{"formula": "Ba2SrF6", "sg": "Immm", "xc": "r²SCAN", "hole mass along the b-axis [m_0]": 5.5, "effective mass of holes in the a direction [m_0]": 6.8, "hole effective mass along [001] [m_0]": 35}
{"formula": "C7H7CaNO6", "sg": "No. 15", "xc": "r2SCAN+rVV10 shifted to the HSE06 gap", "RI (long-wavelength limit)": 1.68, "ε∞": 2.81, "n at 589 nm": 1.71, "long-wavelength birefringence": 0.310, "birefringence value (Δn) at λ = 589 nm": 0.339, "Abbe number (νd)": 29}
{"formula": "ThP4O12", "sg": "No. 2", "xc": "r2SCAN + SOC", "VB spin splitting [meV]": 0.00, "valence-band spin-splitting coefficient α [eV Å]": 0.00, "SOC-induced conduction-band spin splitting [meV]": 0.00, "spin-splitting parameter α of the conduction band [eV Å]": 0.00}
{"formula": "ZrNiCu", "sg": "No. 63", "xc": "r²SCAN", "mean Bader charge on zirconium atoms [e]": 1.53, "mean Bader charge on nickel atoms [e]": -1.09, "mean Bader charge on copper atoms [e]": -0.45}